DFT results

amorphous Si3N4 with 4.3 F and 4.3 NH per nm², etch step (*N)3SiF + Cl(g) → (*N)2SiClF + *N• (Cl• breaking the Si-N back bond, from the Si side), at a site with one Si that starts bonded to F at 1.58, N at 1.73, N at 1.77 and N at 1.80 Å, whose 1.80 Å bond breaks, 1.16 nm² cell by r²SCAN+rVV10 (remark: one patch of a glass that a learned potential made; one site of one small amorphous model; the surface is metastable, as it has a lower form) -> Si-Cl distance at the transition state (a bond that the reaction forms) 2.29 Å, silicon–nitrogen separation in the transition state for the bond that breaks 2.02 angstrom